the gas-phase protolysis Sn(CH3O)Cl + CH3OH → Sn(CH3O)2 + HCl / collision-limit rate theory on ωB97M-V//ωB97X-D3(BJ) (remark: this method missed its lab check on rates; no saddle was found, and the real rate may be far lower) / upper bound on log₁₀(k∞/k_coll) at 100 °C: -10.3 / upper bound on log₁₀(k∞/k_coll) at 200 °C: -8.3 / upper bound on log₁₀(k∞/k_coll) at 300 °C: -7.1 / upper bound on log₁₀(k∞/k_coll) at 400 °C: -6.2